Crystal & System & Functional & Remark & Result \\
\hline
amorphous In-Ga-Zn oxide (In:Ga:Zn = 5:1:6) & O atom (bonded to 1 Ga and 3 Zn; 3.49 Å from the defect) at interstitial H (charge +1; as a hydroxyl; nearest metals Zn at 2.5 Å, In at 2.6 Å, In at 2.7 Å, In at 3.1 Å and Ga at 3.2 Å) & r2SCAN meta-GGA & such values missed their lab check; a learned potential made the glass & oxygen-17 quadrupolar coupling C_Q -2.26 MHz; EFG asymmetry parameter η 0.81 \\
a-InGaZnO (In:Ga:Zn = 2:1:1) & O atom (bonded to 2 Ga and 2 Zn at 1.89 to 2.06 Å), non-defective cell, melt-quench realization 3 & r2SCAN meta-GGA & such values missed their lab check; a learned potential made the glass; the sign means little, as η is near 1 & oxygen-17 quadrupolar coupling C_Q -2.09 MHz; EFG asymmetry parameter η 0.91 \\
InGaZnO$_{4}$ (amorphous, quench rate = 270 K/ps) & O atom (bonded to 2 In, 1 Ga and 1 Zn at 1.89 to 2.29 Å), non-defective cell, melt-quench realization 3 & r2SCAN meta-GGA & such values missed their lab check; a learned potential made the glass; the sign means little, as η is near 1 & oxygen-17 quadrupolar coupling C_Q 2.26 MHz; EFG asymmetry parameter η 0.92 \\
a-In$_{2}$O$_{3}$ & O atom (bonded to 4 In; to 3 In without the defect; 3.66 Å from the defect) at an O vacancy holding one H (charge -1; as H on metal; the missing O was bonded to 3 In; nearest metals In at 2.1 Å, In at 2.4 Å, In at 2.5 Å, In at 3.2 Å and In at 3.6 Å) & HSE06 on r2SCAN geometries & such values missed their lab check; a learned potential made the glass; it may ionize in a larger cell; metals trap two of the electrons, and in HSE06 such forms are almost never as stable as charge +1; includes a lasting rearrangement of the glass & oxygen-17 quadrupolar coupling C_Q 2.27 MHz \\
indium gallium oxide (amorphous, 1 In per 5 Ga) & O atom (bonded to 1 In and 2 Ga; 2.65 Å from the defect) at an O vacancy holding one H (charge -1; as H on metal; the missing O was bonded to 1 In and 3 Ga; nearest metals Ga at 1.5 Å, Ga at 2.1 Å, Ga at 2.1 Å, In at 2.3 Å and In at 3.5 Å) & LAK on r2SCAN geometries & such values missed their lab check; a learned potential made the glass; metals trap two of the electrons, and in HSE06 such forms are almost never as stable as charge +1 & oxygen-17 quadrupolar coupling C_Q 5.35 MHz \\
indium gallium oxide (amorphous, 2 In per 1 Ga) & O atom (bonded to 2 In and 1 Ga at 1.80 to 2.19 Å), non-defective cell, melt-quench realization 1 & r2SCAN meta-GGA & such values missed their lab check; a learned potential made the glass & oxygen-17 quadrupolar coupling C_Q 5.03 MHz; EFG asymmetry parameter η 0.23 \\
amorphous In-Ga-Zn oxide (In:Ga:Zn = 1:3:6) & O atom (bonded to 1 Ga and 3 Zn; 3.29 Å from the defect) at an O vacancy holding one H (charge +1; as H on metal; the missing O was bonded to 1 Ga and 3 Zn; nearest metals Zn at 1.7 Å, Zn at 1.9 Å, Zn at 2.2 Å, Ga at 2.9 Å and Zn at 2.9 Å) & r2SCAN meta-GGA & such values missed their lab check; a learned potential made the glass & oxygen-17 quadrupolar coupling C_Q -4.19 MHz; EFG asymmetry parameter η 0.61 \\
amorphous In-Ga-Zn oxide (In:Ga:Zn = 10:1:1) & O atom (bonded to 4 In; 3.19 Å from the defect) at an O vacancy holding two H (charge +2; as one H on metal and a hydroxyl; the missing O was bonded to 2 In, 1 Ga and 1 Zn; nearest metals In at 2.1 Å, Zn at 2.2 Å, In at 2.2 Å, Ga at 2.4 Å and Ga at 3.7 Å) & r2SCAN meta-GGA & such values missed their lab check; a learned potential made the glass & oxygen-17 quadrupolar coupling C_Q -3.02 MHz; EFG asymmetry parameter η 0.40 \\
a-InGaZnO (In:Ga:Zn = 3:1:1) & O atom (bonded to 3 In and 1 Ga; 2.72 Å from the defect) at interstitial H (charge -1; as a hydroxyl; nearest metals Zn at 2.3 Å, Zn at 2.4 Å, Ga at 2.5 Å, Ga at 2.6 Å and In at 2.6 Å) & HSE06 on r2SCAN geometries & such values missed their lab check; a learned potential made the glass; it may ionize in a larger cell; metals trap two of the electrons, and in HSE06 such forms are almost never as stable as charge +1; the sign means little, as η is near 1 & oxygen-17 quadrupolar coupling C_Q -2.42 MHz \\
indium gallium oxide (amorphous, 3 In per 1 Ga) & O atom (bonded to 2 In and 1 Ga; 2.94 Å from the defect) at interstitial H (charge -1; as H on metal; nearest metals In at 1.8 Å, In at 1.9 Å, Ga at 3.1 Å, In at 3.2 Å and In at 3.4 Å) & LAK on r2SCAN geometries & such values missed their lab check; a learned potential made the glass; usually not the lowest form at this charge; includes a lasting rearrangement of the glass & oxygen-17 quadrupolar coupling C_Q 4.25 MHz \\
a-InGaZnO (In:Ga:Zn = 1:1:2) & O atom (neighbours Ga at 1.82 Å (which has 4 O), Zn at 1.92 Å (4 O), Zn at 1.95 Å (3 O); 3.47 Å from the defect) at an O vacancy (charge 0; the missing O was bonded to 2 In and 2 Zn; nearest metals Zn at 1.7 Å, In at 2.2 Å, In at 2.6 Å, Zn at 3.0 Å and Ga at 3.1 Å) & LAK on r2SCAN geometries & such values missed their lab check; a learned potential made the glass & oxygen-17 quadrupolar coupling C_Q 3.49 MHz; EFG asymmetry parameter η 0.75 \\
amorphous In-Ga-Zn oxide (In:Ga:Zn = 4:1:1) & O atom (neighbours Zn at 1.91 Å (which has 4 O), In at 2.10 Å (6 O), In at 2.24 Å (5 O), In at 2.36 Å (6 O); 3.84 Å from the defect) at an O vacancy holding one H (charge -1; as H on metal; the missing O was bonded to 2 In and 2 Ga; nearest metals Ga at 1.8 Å, Ga at 2.2 Å, In at 2.3 Å, In at 2.3 Å and Ga at 3.4 Å) & r2SCAN meta-GGA & such values missed their lab check; a learned potential made the glass; the structure isn't a minimum in HSE06; it may ionize in a larger cell; metals trap two of the electrons, and in HSE06 such forms are almost never as stable as charge +1 & oxygen-17 quadrupolar coupling C_Q -4.55 MHz; EFG asymmetry parameter η 0.55 \\
indium zinc oxide (amorphous, 1 In per 3 Zn) & O atom (bonded to 4 Zn; 2.87 Å from the defect) at interstitial H (charge +1; as a hydroxyl; nearest metals Zn at 2.3 Å, Zn at 2.4 Å, Zn at 2.5 Å, Zn at 2.6 Å and Zn at 2.7 Å) & r2SCAN meta-GGA & such values missed their lab check; a learned potential made the glass & oxygen-17 quadrupolar coupling C_Q 1.46 MHz; EFG asymmetry parameter η 0.79 \\
a-Ga$_{2}$O$_{3}$ & O atom (bonded to 3 Ga at 1.90 to 2.13 Å), non-defective cell, melt-quench realization 4 & r2SCAN meta-GGA & such values missed their lab check; a learned potential made the glass & oxygen-17 quadrupolar coupling C_Q 5.23 MHz; EFG asymmetry parameter η 0.20 \\
amorphous In-Ga-Zn oxide (In:Ga:Zn = 3:1:2) & O atom (bonded to 1 In, 1 Ga and 2 Zn; 3.12 Å from the defect) at an O vacancy holding two H (charge 0; as two H on metals; the missing O was bonded to 1 In, 1 Ga and 2 Zn; nearest metals Zn at 1.9 Å, Ga at 1.9 Å, Zn at 2.2 Å, In at 2.8 Å and Ga at 3.4 Å) & HSE06 on r2SCAN geometries & such values missed their lab check; a learned potential made the glass & oxygen-17 quadrupolar coupling C_Q -2.66 MHz \\
indium zinc oxide (amorphous, 5 In per 1 Zn) & O atom (bonded to 4 In; 3.48 Å from the defect) at interstitial H (charge -1; as a hydroxyl; nearest metals In at 2.5 Å, In at 2.6 Å, In at 2.6 Å, In at 2.7 Å and In at 3.0 Å) & LAK on r2SCAN geometries & such values missed their lab check; a learned potential made the glass; it may ionize in a larger cell; metals trap two of the electrons, and in HSE06 such forms are almost never as stable as charge +1; includes a lasting rearrangement of the glass & oxygen-17 quadrupolar coupling C_Q -1.68 MHz \\